Calculated properties

| Formula | Case | Functional | ⟨d_NN⟩ [Å] | Geometric thickness (center to center of the outermost atoms) [Å] | Shortest Se nearest-neighbour distance [Å] | Maximum first-shell Se–neighbour separation r_max [Å] |
|---|---|---|---|---|---|---|
| In5GaTe4Se2 | two-dimensional crystal, biaxial strain ε_∥ = +2% | DFT (PBEsol) | 2.691 | 5.601 | 2.489 | 2.693 |